Calculated properties

Crystal; Space group; System; Functional; Result
TiCrAlC; P3m1; -1.5% uniaxial strain along [0001]; SevenNet-0 (machine-learned potential); volume 12.4 Å³/atom
TaMo3N4; No. 166; pressurized to 3 GPa; r²SCAN; DOS near EF (about ±0.2 eV) 0.612 states/eV per atom